Crystal  Symmetry  Case  Theory  Remark  Result
Pb5SSe2Te2(1 0 0) slab  #107  thickness t = 9.3 Å  DFT-r2SCAN  -  E_surf 0.22 J m-2
Ni6InSn  #187  point defect C_i⁰, 24-atom supercell, referenced to the pure elements  vdW-DF2  doubtful: it includes the strain energy of another functional's geometry  formation energy 1.33 eV
Y3AsP2O12  C222  -  DFT-r2SCAN  -  theoretical bandgap 4.89 eV
HfSeTe  #11  -  r2SCAN+D3(BJ)  -  average layer spacing d_avg 6.621 Å
Ag3SiTe4  #31  point defect v_Ag⁰ (site 1 of 2), 32-atom supercell, referenced to the pure elements  DFT-PBEsol  -  formation energy 0.70 eV
CaAu3Sn3(0 1 0) slab  #11  thickness t = 7.0 Å  DFT-PBEsol  -  theoretical bandgap 0.00 eV
TiV2C2(11-20) slab  #166  thickness t = 5.9 Å  r2SCAN+D3(BJ)  -  DOS within ~0.2 eV of EF 0.557 states/eV per atom
BaFeRhP2  #119  -  SevenNet-0 (machine-learned potential)  -  lowest Γ-point phonon frequency excluding acoustic modes (imaginary reported as negative) 58.80 cm^-1